Computed values

Crystal; Space group; Case; Theory; Energy of formation [eV per atom]
tetragonal SnRuLa; #129; -; DFT-r2SCAN; -0.60
triclinic Re5V3B4; #1; treated as non-magnetic; DFT-r2SCAN; -0.52